Simulation summary

DD-RSH-CAM gives P on N's site in Si2ON2 (space group Cmc21) (remark: further charges may be stable) a transition level above valence band (+2/+1) of 0.88 eV, a transition level below conduction band (+2/+1) of 7.25 eV, a transition level above valence band (+1/0) of 1.86 eV, a transition level below conduction band (+1/0) of 6.27 eV, a transition level above valence band (0/-2) of 6.96 eV and a transition level below conduction band (0/-2) of 1.17 eV.
r²SCAN predicts that a random alloy of Lu1.3Bi0.7Sn2O7 (space group Fd-3m) has a formation energy of -2.38 eV per atom.
r²SCAN predicts that a pair of Al_Fe and Fe_Al antisite defects in iron aluminum boride Fe4Al3B2 (space group P4/mmm, no. 123) (charge: 0) has an energy to exchange two nearby atoms of 1.42 eV.
r²SCAN predicts that the (0001) surface of UCuGa (space group P63/mmc) (ending in CuGa over U and, on the other side, ending in U over CuGa) has a mean surface energy of 1.45 J/m² and a mean tensile surface stress averaged over directions of 1.7 N/m.
r²SCAN gives titanium at the hafnium position paired with silicon at the hafnium position (Ti_Hf–Si_Hf) in hafnium(IV) oxide (space group Pca2_1, no. 29) a binding energy (positive if they attract) (Si_Hf(+1) + Ti_Hf(0) → Si_Hf–Ti_Hf(+1)) of 0.34 eV, a binding energy (positive if they attract) (Si_Hf(0) + Ti_Hf(0) → Si_Hf–Ti_Hf(0)) of 0.43 eV, a binding energy (positive if they attract) (Si_Hf(0) + Ti_Hf(-1) → Si_Hf–Ti_Hf(-1)) of 0.30 eV, a binding energy (positive if they attract) (Si_Hf(-1) + Ti_Hf(-1) → Si_Hf–Ti_Hf(-2)) of 0.11 eV and a binding energy (positive if they attract) (Si_Hf(-2) + Ti_Hf(-1) → Si_Hf–Ti_Hf(-3)) of 0.10 eV.
r²SCAN with HSE06 band edges gives fluorine at the oxygen position (F_O) in zirconium titanate (space group P2/c, no. 13) (at (x, y, z) = (0.24, 0.08, 0.59), Wyckoff 4g) (remark: further charges may be stable) a zero phonon line (hole capture at charge 0) of 3.90 eV, a relaxation energy (hole capture at charge 0) of 0.81 eV, a mean phonon energy (hole capture at charge 0) of 75 meV, a lower bound on the Huang Rhys factor (hole capture at charge 0) of 10.8, a classical barrier to nonradiative capture (hole capture at charge 0) of 2.94 eV and an emission peak if radiative (hole capture at charge 0) of 3.09 eV.
HSE06 gives SnGe7Te8 (11-20) (space group R3m, no. 160) (Ge4Te4-terminated, with SnGe3Te4 beneath, from the bulk band edges) an electron affinity of 4.01 eV.
r²SCAN gives the (100) surface of uranium iridium silicide UIrSi3 (space group I4mm, no. 107) (UIrSi3-terminated, with UIrSi3 beneath) a tensile surface stress averaged over directions of 2.6 N/m.
DD-RSH-CAM gives potassium at the barium position (K_Ba) in barium scandium telluride BaSc2Te4 (space group Pnma, no. 62) a transition level above valence band (0/-1) of 0.02 eV and a transition level below conduction band (0/-1) of 1.14 eV.
r²SCAN gives cupric tungstate (001) (space group P-1, no. 2) (O-terminated, with Cu beneath, from the bulk band edges) an electron affinity of 4.95 eV.
r²SCAN+rVV10 predicts that AsSe2 (001) (space group C2, no. 5) (Se-terminated, with Se and As beneath, from the bulk band edges) has an ionization energy of 5.24 eV.
PBE0 predicts that nitrogen at the oxygen position paired with germanium at the gallium position (N_O–Ge_Ga) in monoclinic gallium sesquioxide has a transition level above valence band (+2/+1) of 1.44 eV and a transition level above valence band (+1/0) of 2.16 eV.
HSE06 predicts that a missing lithium atom (v_Li) in lithium niobite (LiNbO2) has a transition level above valence band (0/-1) of 0.04 eV and a transition level below conduction band (0/-1) of 2.36 eV.
r²SCAN with HSE06 band edges predicts that silicon at the tin position (Si_Sn) in rutile tin(IV) oxide has an emission width at 300 K (electron capture at charge +1) of 0.64 eV.
HSE06 predicts that indium on a lattice site paired with indium on a lattice site (In_Si–In_Si) in c-elemental silicon (remark: shallow levels aren't counted) has a highest stable charge of 0 e and a lowest stable charge of -1 e.
r²SCAN predicts that a randomly mixed alloy of ScPd2Sn0.5Al0.5 (space group Fm-3m, no. 225) has a mixing energy of -2.5 meV/atom, an interaction parameter of -0.041 eV per shared site, a density of 8.20 g/cm³ and a volume above Vegard's law of 0.2 %.